Computed values

## amorphous SiO2 with 4.1 OH per nm², reaction O-H* + Ru(acac)2(CO)2 → O-Ru(acac)(CO)2* + Hacac (Ru(acac)2(CO)2 = bis(acetylacetonato)dicarbonylruthenium) at a full inhibitor layer of (dimethylamino)trimethylsilane (bound by SiMe3(NMe2) + H* → SiC3H9* + C2H7N; 2.8 per nm²), 1.45 nm² cell, gas at 10 Pa
transition-state theory on rev-vdW-DF2//r2SCAN+rVV10 results
remark: not checked against measurements; from a constrained structure, not a true saddle; one patch of a glass that a learned potential made; the final products' energy is unknown; the slab has a lower form; with estimated vibrations
log10 of the net rate per site in s⁻¹ at 150 °C, ignoring competing reactions: -46.1
log10 of the net rate per site in s⁻¹ at 250 °C, ignoring competing reactions: -38.1
log10 of the net rate per site in s⁻¹ at 350 °C, ignoring competing reactions: -32.6